{"formula": "a-InGaZnO₄ obtained at a quenching rate of 3 K ps⁻¹", "case": "O atom (bonded to 2 In, 1 Ga and 1 Zn at 1.90 to 2.27 Å) (the higher in coupling of 2 such), defect-free, quenched sample 8", "xc": "LAK on r2SCAN geometries", "remark": "such values missed their lab check; a learned potential made the glass", "electric quadrupole coupling constant C_Q of the O-17 nucleus [MHz]": -1.30}